Calculated properties

a-HfO₂ with an OH site density of 6.7 sites/nm², tricarbonyl(trimethylenemethane)ruthenium adsorbed, surface cell area 1.19 nm²
functional: HSE06-D3(BJ)//r2SCAN+rVV10
remark: not checked against measurements; one patch of a glass that a learned potential made
adsorption energy for molecular (undissociated) adsorption, negative if favorable: -1.07 eV

aqueous Ge(OH)₃-SiH₃ + F⁻ reaction (Ge–Si cleavage, SiGe cluster model), associative pathway, 3 additional explicit waters, etchant concentration 1 mol/L
functional: ωB97M-V/SMD//B3LYP-D4
remark: this method missed its lab check
free energy of the product complex with respect to the isolated reactants at 25 °C: -8.8 kJ/mol

alpha-quartz SiO2 [P3221], Hf on Si's site next to a vacancy of O, charge -1, spin 1/2, about C1 symmetry, nucleus: Hf with 3 O at 1.96 to 1.97 Å and 1 Si at 2.62 Å, part of the defect and with the most spin
functional: DD-PBE0 on HSE06 geometries
remark: hardly checked against measurements for such a metal; a lower, rearranged state exists; the orbital term is left out, and may be large; the isotropic part lacks core polarization
¹⁷⁷Hf Fermi contact hyperfine interaction: 21.5 MHz
axial hyperfine constant b of hafnium-177 with A∥ = a + 2b: 19.8 MHz

MoN [Pnma]
functional: PBEsol on rescaled r2SCAN geometries
ΔHf: -0.61 eV per atom
experiment: MoN (phase not stated): formation enthalpy = -70 kJ/mol

the reaction TiI4* + AlCl2* → AlCl2I* + TiI3* on Al-terminated γ-TiAl(110)
functional: harmonic transition-state theory on rev-vdW-DF2
remark: this method missed its lab check on barriers; DFT didn't follow the whole path
lg(k_rev/s⁻¹) at 300 °C, site-normalised, unit coverages: -1.0

reaction in which the F⁻ anion splits the Si–O bond of Si(OH)₃–OZr(OH)₃ (a cluster model of zirconium silicate) in water, associative pathway, 3 additional explicit waters, etchant concentration 1 mol/L
functional: B3LYP-D4/C-PCM
remark: this method missed its lab check; the metal has fewer neighbors than in many solids, so may react far more easily than its film; the metal may hold too few waters; forms with a further bridge, which can be much lower, were left out
increase in Gibbs energy at 25 °C across the pair of points setting the barrier in ωB97M-V: 87.9 kJ/mol

gaseous Al(C2H5)2(acac), 10 Pa in 100 Pa of N2, acac: acetylacetonate
functional: unimolecular rate theory on CCSD(T)//PBE0-D3(BJ)
remark: the same calculation in ωB97M-V missed its lab check on main-group rates
log10(total rate constant/s⁻¹) for single-step unimolecular thermal decomposition at 100 °C: -18.9
log10(total rate constant/s⁻¹) for single-step unimolecular thermal decomposition at 200 °C: -12.0
log10(total rate constant/s⁻¹) for single-step unimolecular thermal decomposition at 300 °C: -7.1
log10(total rate constant/s⁻¹) for single-step unimolecular thermal decomposition at 400 °C: -3.2
T_dec (total one-step unimolecular decomposition rate = 0.01 s⁻¹): 435 °C

orthorhombic tungsten germanide WGe₂ [Pnma], r²SCAN meta-GGA geometry, axes labelled c, a, b from longest to shortest
functional: HSE06 + Boltzmann transport with a constant relaxation time
remark: the same calculation in r2SCAN missed its lab check on Hall coefficients for a constant mean free path; a component's sign depends on the scattering that is assumed
ordinary Hall effect (OHE) coefficient in a weak a-axis magnetic field at 295 K (negative for electrons): -2.14 ×10⁻¹⁰ m³/C
low-field ordinary Hall constant at 295 K for a field applied along the b direction (positive if hole-like): -84.6 ×10⁻¹⁰ m³/C
low-field ordinary Hall coefficient RH at 295 K for B ∥ c: -73.1 ×10⁻¹⁰ m³/C
direction-averaged ordinary low-field Hall coefficient RH at 295 K (negative for electrons): -53.3 ×10⁻¹⁰ m³/C

HF-induced splitting of SiF₃-OSi(OSiH₃)₃ (SiO₂ model cluster) at its Si–O bond under aqueous conditions, associative pathway, 3 additional explicit waters, etchant concentration 1 mol/L
functional: ωB97M-V/SMD//B3LYP-D4
remark: this method missed its lab check
ΔG‡(25 °C, largest rise from reactants or any earlier minimum): 31.9 kJ/mol
log10(k_Eyring/s⁻¹) per bond at 25 °C with 1 mol/L etchant: 7.2

hexagonal Zr [P6₃/mmc], copper substitutional (CuZr)
functional: RPBE on r2SCAN geometries
remark: not checked against measurements
heat of solution of Cu from bulk copper: 0.39 eV

a-InGaZnO₄ with an OH site density of 6.9 sites/nm², Mo(CO)6 adsorbed, surface cell area 1.16 nm²
functional: transition-state theory on r2SCAN+rVV10
remark: not checked against measurements; one patch of a glass that a learned potential made; the slab has a lower form
Arrhenius activation energy of molecular desorption at 250 °C: 0.64 eV
log₁₀ of the Arrhenius prefactor for desorption of the intact molecule, in s⁻¹, at 250 °C: 17.0
150 °C rate constant for desorption as the intact molecule, as log10(k/s⁻¹): 9.3
250 °C rate constant for desorption as the intact molecule, as log10(k/s⁻¹): 10.8
350 °C rate constant for desorption as the intact molecule, as log10(k/s⁻¹): 11.8
450 °C rate constant for desorption as the intact molecule, as log10(k/s⁻¹): 12.5

SiCl₃I adsorbed on the Si-terminated Mo₃Si(110) surface
functional: optB88-vdW//rev-vdW-DF2
remark: the same calculation in rev-vdW-DF2 missed its lab check on binding energies; an adsorbed state has a lower form, perhaps behind a barrier
adsorption free energy in the harmonic approximation at 200 °C and 10 Pa: 0.49 eV
adsorption free energy in the harmonic approximation at 300 °C and 10 Pa: 0.74 eV
adsorption free energy in the harmonic approximation at 400 °C and 10 Pa: 0.99 eV

CH₃NCCH₂ adsorbed on the Si-terminated NiSi₂(111) surface
functional: RPBE//rev-vdW-DF2
remark: the same calculation in rev-vdW-DF2 missed its lab check
adsorption energy (negative values indicate binding): -1.09 eV
energy of formation from CH₄(g), NH₃(g) and H₂(g): 4.28 eV

gaseous SbF2Cl⁺, doublet, cation of: chlorodifluoroantimony
functional: ωB97X-D3(BJ)
zero-point vibrational energy: 0.145 eV

gas-phase dissociation SiH3(NEt2) → SiH2(NEt2) + H
functional: CCSD(T)//ωB97X-D3(BJ)
remark: not checked against measurements
bond dissociation energy at 0 K: 3.78 eV

rutile TiO2 with 2 Ga for Ti and 1 O vacancy in 8 formula units, lowest arrangement found, (110) film at +2% biaxial strain, space group P1
functional: r2SCAN+rVV10
remark: not checked against measurements; for one orientation of the dopants
mean Ga–X distance (X = bonded atom): 1.940 Å
min. Ga bond length: 1.880 Å
effective coordination number (ECN) of gallium: 4.9
maximum gallium offset with respect to its site in the ideal structure: 0.37 Å
mean Ti–X distance (X = bonded atom): 1.943 Å
min. Ti bond length: 1.760 Å

Cu(111) (clean surface), reaction Hf(NMe2)4 → Hf(NMe2)3* + NMe2* (Hf(NMe2)4 = tetrakis(dimethylamido)hafnium) at a full inhibitor layer of 1,3-dimethylimidazol-2-ylidene (bound by IMe → C5H7N2* + ½ H2; 3.4 per nm²), 1.48 nm² supercell, gas pressure 10 Pa
functional: transition-state theory on rev-vdW-DF2//r2SCAN+rVV10
remark: not checked against measurements; from a constrained structure, not a true saddle; the inhibitors move aside, over an unknown barrier; with estimated vibrations
log10 of the forward rate constant from the adsorbed state (s⁻¹) at 250 °C: -27.2

free-standing (101) slab of polar orthorhombic (Pca21) ZrO₂ with 8 cation layers, polarization along c, H₂O adsorbed on both sides, 4 per side per 37 Å² surface cell
functional: r2SCAN+rVV10
remark: not checked against measurements; it may have no barrier to the lower form; some molecules are loosely bound and turn easily; sensitive to the arrangement of H; only metastable
vacuum level offset ΔE_vac (positive polar face minus negative polar face): -2.91 eV
ionisation energy minus that of the adsorbate-free film (taken from the bulk valence band edge, mean of both sides): -0.72 eV

gas-phase reaction TeH(SH) → TeH + SH
functional: CCSD(T)//PBE0-D3(BJ)
remark: not checked against measurements; spin-orbit coupling is treated only roughly
BDE at 298 K: 206.4 kJ/mol

oxygen vacancy in amorphous mixed In–Ga oxide, metal ratio In:Ga = 1:2, mean over sites, Fermi level at the conduction band minimum, against ½O₂
functional: DD-PBE0
remark: a learned potential made the glass; not checked against measurements
E_form, charge state +2: 4.72 eV

CoSi₂(111) (bare, Si-Co-Si termination), O atom (bonded to C, and to Si and Co of the surface) of intact adsorbed HCHO, at a coverage of 0.91/nm²
functional: PBEsol ΔSCF on r2SCAN+rVV10 geometries
remark: its lab check passed, but had no case like this
O 1s XPS peak position on a Fermi-referenced binding-energy scale calibrated with one measured line: 531.67 eV

gas-phase dissociative ionization e⁻ + Si(vinyl) → Si + C2H3⁺ + 2 e⁻
functional: CCSD(T)//ωB97X-D3(BJ)
remark: not checked against measurements
thermodynamic threshold energy at 0 K: 12.03 eV

gas-phase dissociative ionization e⁻ + Zr(NCO)(OMe)3 → Zr(NCO)(OMe)2 + OCH3⁺ (rearranged) + 2 e⁻
functional: PBE0-D3(BJ)//ωB97X-D3(BJ)
remark: not checked against measurements
thermodynamic threshold energy at 0 K: 12.09 eV

P substituting for one Al atom at a depth of 5.4 Å in Al-terminated Al₃Ti(110)
functional: RPBE on rescaled rev-vdW-DF2 geometries
remark: the same calculation in rev-vdW-DF2 missed its lab check on pure metals
substitution energy of P for Al (P referenced to gas-phase PH₃ minus 3/2 H₂, Al to solid Al): -0.06 eV